Calculated properties

1. RbLaSnBr$_6$ (P312): LDA (remark: doubtful) hole eff. mass (directional harmonic avg.) 3.910 m₀
2. W$_3$GeSi$_2$ (P4/mmm): PET-MAD-S 1.6 (machine-learned potential) lowest zone-center optical phonon frequency (negative if imaginary) 90.47 cm⁻¹
3. InGa$_3$AlSb$_5$ (R3m), (0001) in-plane biaxial strain of -2%: PBEsol (remark: without LO-TO splitting) top zone-centre optical mode 322 cm⁻¹
4. Ru$_4$S$_3$OCl$_4$ (P3m1): LDA net magnetization 0.00 μ_B/atom
5. RePd$_2$PtO$_6$ (Cmmm): PBEsol formation energy -0.61 eV/atom
6. LaFe$_2$Si$_2$ (I4/mmm): CHGNet 0.3.0 (machine-learned potential) lowest zone-center optical phonon frequency (negative if imaginary) 87.60 cm⁻¹
7. calcium tin nitride (CaSnN2) (I-42d, #122): PBEsol+D3(BJ) effective mass of electrons 0.23 m₀
8. FeNiSi$_2$ (P4/mmm): BLYP (remark: doubtful: it includes the strain energy of another functional's geometry) formation energy 0.05 eV/atom
9. Ti$_2$TaSi$_6$ (C222): SCAN+rVV10 density of electronic states g(E) within roughly 0.2 eV on either side of the Fermi level 0.280 states/eV per atom
10. ZrTa$_2$AlC$_2$ (P6$_3$mc): PBEsol (remark: without LO-TO splitting) top zone-centre optical mode 663 cm⁻¹
11. Mg3CdS4 (P-43m), -2.25% uniaxial strain along [001]: r2SCAN (remark: without LO-TO splitting) top zone-centre optical mode 347 cm⁻¹
12. Hf$_2$TaSn (Cmcm): r2SCAN lowest zone-center optical phonon frequency (negative if imaginary) 70.81 cm⁻¹
13. Ta2HfAl9 (Fmmm): MS2 (remark: doubtful: it includes the strain energy of another functional's geometry) formation energy -0.34 eV/atom
14. Sn$_2$Pb$_3$Si$_3$ (R3m): HSE06 calculated energy gap 0.00 eV
15. Cd2Zn3S2Se3 (Imm2), -0.75% uniaxial strain along [010]: Stillinger-Weber (force field) strain energy E$_s$ 0.377 meV/atom, uniaxial stress σ (positive in tension) -0.681 GPa
16. K$_3$TaSe$_3$S (Cm): rev-vdW-DF2 hole eff. mass (directional harmonic avg.) 1.353 m₀
17. Cs$_2$HfBr$_2$I$_4$ (C2/m): HSE06 (remark: without LO-TO splitting) top zone-centre optical mode 200 cm⁻¹
18. SrBiAsO$_6$ (P312): BEEF-vdW calculated lowest direct band-gap energy E$_{dir}$ 1.631 eV
19. AuCuGa$_2$O$_4$ (P-6m2), 4 GPa: PBEsol lowest zone-center optical phonon frequency (negative if imaginary) 47.28 cm⁻¹
20. Ca$_2$LaTaO$_6$ (C2/m): DSH calculated energy gap 6.21 eV
21. CdFe$_2$SiP (I4mm): r2SCAN cell volume per atom 13.5 Å³/atom
22. Hf6PtAl2 (P-62m), at 6 GPa: OFR2 cell volume per atom 18.9 Å³/atom
23. BaZrAsPO$_8$ (Cm): PBEsol (remark: doubtful) effective mass of electrons 1.60 m₀
24. BaLa$_2$Zn$_2$ (Cmmm), fixed BaCa$_2$Zn$_2$ cell: r2SCAN (remark: without LO-TO splitting) top zone-centre optical mode 157 cm⁻¹